First-principles data

formula & system & method & remark & transition-state level on the energy profile, with the gas-phase reactant as zero [eV] \\
\hline
reaction Ru(C2H5)Cp(CO)2* → RuCp(CO)2* + C2H5* on Ru(10-15) precovered with 8.9 CO per nm² & periodic surface cell of 1.69 square nanometres & rev-vdW-DF2 & this method missed its lab check on clean surfaces' barriers; the barrier may be far too high, as the path may not begin at the reactant's lowest pose; any barrier to entering the layer is left out & -1.35 \\
the reaction SiHCl3* → SiHCl2* + Cl* on Si-terminated tetragonal MoSi2(112) precovered with 6.5 Br per nm² & 1.24 nm² cell & r2SCAN+rVV10//rev-vdW-DF2 & the same calculation in rev-vdW-DF2 missed its lab check on clean surfaces' barriers; the layer has a lower arrangement that the search missed; the barrier may be too high, as the path starts above the reactants' lowest state; the surface itself rearranges; counts from the reactant's rearranged layer; the top may be too high, as its layer is in a higher form than the reactant's & 1.99 \\
the reaction Al(CH3)3* → Al(CH3)2* + CH3* on Mo(321) precovered with 7.2 CH3 per nm² & 1.11 nm² cell & r2SCAN+rVV10//rev-vdW-DF2 & the same calculation in rev-vdW-DF2 missed its lab check on clean surfaces' barriers; the saddle has no imaginary mode on a rigid slab; the layer rearranges into a higher form than its reference, and a lower one may exist; the search may have missed a lower arrangement of the layer & 0.01 \\
Ni(CO)$_{4}$(ads) → Ni(CO)$_{3}$(ads) + CO(ads) on NiSi$_{2}$(111) (Si termination, H precoverage 5.2 nm⁻²) & periodic surface cell of 1.15 square nanometres & rev-vdW-DF2 & this method missed its lab check on clean surfaces' barriers; any barrier to entering the layer is left out & 0.00 \\
reaction Ni(CH2CHCH2)2* → Ni(CH2CHCH2)* + CH2CHCH2* on Ni-terminated δ-Ni2Si(100) (axes b < a < c) precovered with 4.8 I per nm² & periodic surface cell of 1.05 square nanometres & optB88-vdW//rev-vdW-DF2 & the same calculation in rev-vdW-DF2 missed its lab check on clean surfaces' barriers; the layer rearranges into a higher form than its reference, and a lower one may exist & -0.66 \\
reaction HCOOH* → HCO* + OH* on Ir(111) precovered with 2.5 Me-amd per nm² & 1.61 nm² cell, Me-amd: N,N'-dimethylacetamidinate & RPBE//rev-vdW-DF2 & any barrier to entering the layer is left out & 0.73 \\
the reaction SiH3N(CH3)2* → N(CH3)2* + SiH3* on Si-terminated tetragonal WSi2(112) precovered with 9.6 CO per nm² & 1.24 nm² cell & rev-vdW-DF2 & this method missed its lab check on clean surfaces' barriers; the layer has a lower arrangement that the search missed; the surface itself rearranges; counts from the reactant's rearranged layer; the top may be too high, as its layer is in a higher form than the reactant's; the search may have missed a lower arrangement of the layer; may include a further rebuilding of the surface; the layer is metastable & 0.74 \\
reaction SiH3N(CH3)2* → N(CH3)2* + SiH3* on Co/Si-terminated CoSi(100) precovered with 1.9 (EtCp) per nm² & periodic surface cell of 1.56 square nanometres & r2SCAN+rVV10//rev-vdW-DF2 & the same calculation in rev-vdW-DF2 missed its lab check on clean surfaces' barriers; the energy of spin polarization is rev-vdW-DF2's; only an estimate, as no saddle converged; the slab's lower magnetic state isn't used & -0.68 \\